Computed values

crystal & symmetry & case & method & remark & result \\
\hline
gas-phase reaction TiCl(NH2)3 → Ti(NH2)3 + Cl & - & - & a collision-limit estimate on PBE0-D3(BJ) & not checked against measurements & upper bound on log10(k∞/s⁻¹) at 200 °C -30.8; upper bound on log10(k∞/s⁻¹) at 300 °C -22.4; upper bound on log10(k∞/s⁻¹) at 400 °C -16.5 \\
non-crystalline In–Ga–Zn oxide with [In]:[Ga]:[Zn] = 2:1:2 & - & O atom (neighbours Zn at 1.95 Å (which has 5 O), Zn at 2.10 Å (5 O), Zn at 2.11 Å (5 O), In at 2.22 Å (6 O)), defect-free, quenched sample 3, 1 eV broadening, energy scale calibrated to ZnO's measured peak & LAK with a full core hole on r²SCAN geometries & not checked against measurements; a learned potential made the glass & O K-edge absorption intensity at the top of peak 1 of 3 (as a cross section) 1.28 Mb; maximum cross-section σ_max of O K-edge absorption peak 2 of 3 0.65 Mb; O K-edge XANES intensity at the top of peak 3 of 3 (as a cross section) 0.50 Mb \\
gas-phase ion-pair formation e⁻ + AlH(nBu) → AlH⁻ + nBu⁺ (rearranged) + e⁻ & - & - & CCSD(T)//ωB97X-D3(BJ) & not checked against measurements & thermochemical reaction threshold ΔE(0 K) 8.66 eV \\
TiAl & P4/mmm & N trapped at a vacancy of Al, N next to 1 Al and 4 Ti, including the vacancy's formation, N taken from NH3 with release of H2, removed Al referred to the pure element & RPBE on rescaled r²SCAN geometries & not checked against measurements; run without spin, though r2SCAN would give the crystal moments & solution energy without ZPE correction 1.12 eV; E_sol incl. r2SCAN ZPE 0.71 eV \\
otherwise H-covered Si(001)-2×1 & - & band of the antisymmetric Ge-H stretch of GeH3 bonded to Ge (2 modes per cell) at the reacting site after the step GeH4(g) → GeH3* + H* (at the two atoms of one dimer (bare Ge and bare Ge)), 2.4 nm² cell & r²SCAN+rVV10 & not checked against measurements; this method's intensities are noisy on Si and Ge, and weak ones by twofold or more; the product may have lower forms & IIR per cell (E ⊥ surface) 29 km/mol \\
(0001)-oriented α-Al₂O₃ with a hydroxylated surface, 15.3 bridge-bonded OH per nm² & - & reaction O-H* + SiMe3Cl → O-SiMe3* + HCl (first ligand exchange), 1.37 nm² cell & rev-vdW-DF2//r²SCAN+rVV10 & not checked against measurements & binding energy before reaction (negative if bound) -0.46 eV; E_rxn (separated products vs. separated reactants) 0.35 eV; E(separated products, best site found) − E(separated reactants) 0.19 eV \\
H interstitial at the (112)[1-10] symmetric tilt GB in C11b MoSi₂ & - & most stable interstitial site, one solute atom per 0.82 nm² & DFT (r2SCAN) & not checked against measurements & energy of the segregated solute minus that of the solute at an interstitial site in bulk MoSi₂ -0.95 eV \\
SrTiO₃ (perovskite, 8 f.u. cell, 4 Ca in place of Sr) & - & one quasi-random cell, (110) film clamped to the lattice of SrRuO3, space group P1, pseudocubic axes a ≤ b & PBEsol on r²SCAN+rVV10 geometries & this method missed its lab check; functionals give different space groups; for one orientation of the dopants & ion-clamped dielectric constant in the a direction 6.05; b-axis optical permittivity 5.52; cc component of the high-frequency dielectric tensor ε∞ 6.04 \\
layer of atomic O on the Cu(111) surface & - & 15.8 O atoms/nm² & rev-vdW-DF2 & this method missed its lab check on pure metals; magnetic, but relaxed without spin; metastable, as a structure with a displaced host atom lies over 1 eV lower & mean adsorption energy per O atom (O taken from gaseous H2O minus H2, negative if exothermic) 2.22 eV \\
InAl7N8 & Cm & Zn on Al's site, an ordered alloy, on the 4b site with 4 N neighbours at a mean 1.90 Å & hybrid DFT (HSE06) & not checked against measurements & full width at half maximum of the emission band at room temperature for electron capture at charge 0 0.46 eV \\
ZnO & - & Nb replacing Zn (Nb_Zn) & hybrid DFT (HSE06) & this charge state isn't settled & minimum Nb–O interatomic distance in charge state +3 1.85 Å; Nb displacement from the ideal lattice site, charge state +3 0.03 Å; minimum Nb–O interatomic distance in charge state +2 1.90 Å; Nb displacement from the ideal lattice site, charge state +2 0.16 Å \\
the gas-phase oxidative addition Mo(CO)5 + HI → MoHI(CO)5 & - & - & CCSD(T)//ωB97X-D3(BJ) & the same calculation in ωB97M-V missed its lab check on transition metals' reaction enthalpies & ΔH_rxn at 298 K -115.2 kJ/mol \\
AlH₂* → AlH* + H* on Al/Co-terminated CoAl(110) & - & - & harmonic transition-state theory on r²SCAN+rVV10//rev-vdW-DF2 & the same calculation in rev-vdW-DF2 missed its lab check on barriers; the slab's lower magnetic state isn't used & log10 of the reverse rate constant in s⁻¹ at 300 °C, per site at unit coverages 12.2 \\
interstitial F at the coincidence interface of Pnma NiSi(010) with two sheets of graphene & - & one solute atom per 1.13 nm², matched at 4:21 surface cells, rotated by 12.6°, graphene strained by 2.4% and 1% & RPBE+D4 & not checked against measurements; an idealized interface, with no sites tried inside the graphene & minimum segregation energy over all sites, referenced to an interstitial site in bulk NiSi (negative = attractive) -5.25 eV \\
the third intermediate in the aqueous cleavage of the Si-N bond of Si(NH2)3-NHSi(OH)3 (a cluster model of silicon nitride) by acid hydrolysis with H3O⁺ & - & 3 further explicit waters, etchant at 1 mol/L, associative path; at this point: adduct & ωB97M-V/SMD//B3LYP-D4 & - & Wiberg bond index (WBI) for the Si-N bond to the departing group 0.75; IAO atomic charge at the Si centre 1.75 e; IAO atomic charge on the departing N atom -1.21 e; Wiberg bond index (WBI) for the new Si-O bond 0.72 \\
Zn and Zr co-doped wurtzite GaN (8.33% and 8.33% of cation sites, respectively) & - & (0001) film at -2% biaxial strain, one quasi-random Ga40Zn4Zr4N48 cell, single domain & DFT (PBEsol) & not checked against measurements & e33 0.81 C m⁻²; e31 -0.67 C m⁻²; e15 -0.40 C m⁻²; piezoelectric modulus e31,f of a laterally clamped film -0.93 C m⁻² \\
isolated N⁰–Mo⁰ atom pair & - & lowest electronic state found, relative to the separate atoms & scalar-relativistic MP2 & not checked against measurements & pair interaction energy at an interatomic distance of 0.7 Å 199.4 eV; pair interaction energy at an interatomic distance of 0.8 Å 110.6 eV; pair interaction energy at an interatomic distance of 0.9 Å 60.17 eV; pair interaction energy at an interatomic distance of 1 Å 31.37 eV; pair interaction energy at an interatomic distance of 1.1 Å 14.84 eV; pair interaction energy at an interatomic distance of 1.2 Å 5.148 eV \\
4H-SiC & - & C interstitial paired with vanadium replacing Si, 4H polytype, charge -1, C3v symmetry, atom: the defect's C, with 1 C and 1 V as neighbours & DFT (r2SCAN) & - & on-site force constant along the stiffest axis (all other atoms fixed) 81.9 eV/Å²; intermediate principal value of the onsite force-constant tensor Φii (all other atoms clamped) 8.85 eV/Å²; smallest eigenvalue of the on-site force-constant matrix with all other atoms held fixed 8.73 eV/Å² \\
amorphous Si3N4 with 4.3 NH2 and 4.3 NH per nm² & - & O atom (in C6O6W; bonded to C; 3.0 Å above the adsorbate-free surface's top heavy atom; one of 4 alike) of reacted W(CO)6 (inserted into a surface Si-N bond), coverage 0.86 per nm² & r²SCAN ΔSCF on r²SCAN+rVV10 geometries & its lab check passed, but had no case like this; one small patch, and a learned potential made the glass; the surface is metastable, as it has a lower form; other products may be lower & O 1s XPS peak position on a binding-energy scale zeroed at the adsorbate-free surface's vacuum level and calibrated with one measured line 536.92 eV \\
CH₂OH* dissociation to CHOH* + H* on Si-terminated RhSi(011), a MnP-type structure indexed with b < a < c & - & - & optB88-vdW//rev-vdW-DF2 & not checked against measurements & reaction energy relative to isolated adsorbed species, without coadsorbate interactions 0.39 eV \\
monoclinic HfO₂ & - & vacancy–Zr defect pair (V_O–Zr_Hf), on the O site with 3 Hf neighbours at a mean 2.08 Å, net spin 1 μB at charge +1 and 0 μB at charge 0, in a metastable form at charge 0 & hybrid DFT (HSE06) & such values missed their lab check & Franck–Condon energy EFC in final charge state +1, from the ground-state geometry of initial charge state 0 1.04 eV; Huang–Rhys factor S for relaxation in charge state +1 from the geometry of charge state 0 32; effective vibrational quantum ħΩ at charge +1 along the generalized coordinate Q between charge states +1 and 0 26 meV; Franck–Condon energy EFC in final charge state 0, from the ground-state geometry of initial charge state +1 0.97 eV; Huang–Rhys factor S for relaxation in charge state 0 from the geometry of charge state +1 31; effective vibrational quantum ħΩ at charge 0 along the generalized coordinate Q between charge states +1 and 0 25 meV \\
non-crystalline In–Ga–Zn oxide with [In]:[Ga]:[Zn] = 1:1:4 & - & O atom (bonded to 2 In and 2 Zn at 2.03 to 2.18 Å), defect-free, quenched sample 2 & r²SCAN with semicore states & such values missed their lab check; a learned potential made the glass & ¹⁷O QCC (C_Q) -2.12 MHz \\
the aqueous cleavage of the Si-O bond of Si(OCH3)2(CH2OC(O)(C(CH3)(=CH2)))-OCH3 by OH⁻ & - & 3 further explicit waters, etchant at 1 mol/L, associative path & PBE0-D3(BJ)/SMD//B3LYP-D4 & this method missed its lab check & G_rel of the reactant complex (RC) at 25 °C, with the infinitely separated reactants set to zero 31.2 kJ/mol; ΔG_TS1 relative to the sum of the isolated reactants (Si–O bond making, T = 25 °C) 61.0 kJ/mol; free energy of the adduct intermediate relative to the isolated reactants at 25 °C 16.6 kJ/mol; relative Gibbs energy of TS2 at 25 °C (Si-O cleavage and 2 H transfers, separated reactants set to zero) 40.8 kJ/mol; ΔGPC relative to isolated reactants (T = 25 °C) -22.6 kJ/mol \\
amorphous gallium-zinc oxide (5:1 Ga:Zn) & - & Ga atom (bonded to 5 O; 3.88 Å from the defect) at an O vacancy holding two H (charge +2; as one H on metal and a hydroxyl; the missing O was bonded to 2 Ga and 2 Zn; nearest metals Ga at 1.8 Å, Zn at 2.2 Å, Ga at 2.3 Å, Zn at 2.5 Å and Ga at 3.2 Å) & DFT (r2SCAN) & not checked against measurements; a learned potential made the glass; without the cell's charged background, about 0.2 eV higher per unit of positive charge; with the core hole its sign may differ & initial-state contribution to the Ga 1s binding energy shift from the average over Ga atoms in the defect-free film -0.01 eV; Ga 1s BE shift (initial state only, same atom, defective minus pristine) -0.02 eV \\